hydroxylated α-cristobalite SiO2(101) (single silanols, 4.9 OH/nm²), band of the bend of OH bonded to Hf and Zr (the highest in wavenumber of 3 such; one mode per cell) at the reacting site after the step Zr-O-H* + HfCl4 → Zr-O-HfCl3* + HCl (earlier: ZrCl4 binds at O-H and loses Cl as HCl, then H2O replaces the grafted group's Cl with OH, releasing HCl (three times)), lateral cell size 1.6 nm² | GGA-PBEsol (remark: such values missed their lab check in r2SCAN+rVV10; the product may have lower forms) | harm. freq. 747 cm-1